TiPd7Cu4 (P-3m1), (10-10) surface, 3.7 Å film / DFT (PBEsol) / calculated band gap: 0.00 eV
PtNi2Ag3O6 (C2/m), (010)-oriented surface, 13.5 Å slab / DFT (PBEsol) / calculated band gap: 0.00 eV
LaSc3H4I8 (Imm2) / HSE06+D3 / calculated band gap: 2.88 eV
BeHgS2 (I-42d), (110) surface, 3.8 Å film / HSE06 hybrid DFT / calculated band gap: 3.55 eV
Ta11Nb (Cmmm) / HSEsol / calculated band gap: 0.00 eV
Nb5Ir4Pd (P4/mmm), (110) surface, 4.0 Å film / DFT-LDA / calculated band gap: 0.00 eV
MgCd2Hg2Te5 (Imm2) / MS-B86bl / calculated band gap: 0.44 eV
IrCo3Ni2 (P3m1), (11-20)-oriented surface, 7.7 Å slab / HSE06 hybrid DFT / calculated band gap: 0.00 eV
Mg2CdZnO4 (Cm), (010)-oriented surface, 8.3 Å slab / optPBE-vdW / calculated band gap: 1.65 eV
Pt2AgZn2, slab model of the (100) surface, ca. 7 Å thick, in the ordered crystal's own setting, outermost Pt sites occupied by Pd / DFT-LDA / calculated band gap: 0.00 eV
MgCdZnHgS4 (I-4) / HSE06 hybrid DFT / calculated band gap: 2.36 eV
CoPTe (Pca21) / DFT (PBEsol) / calculated band gap: 0.19 eV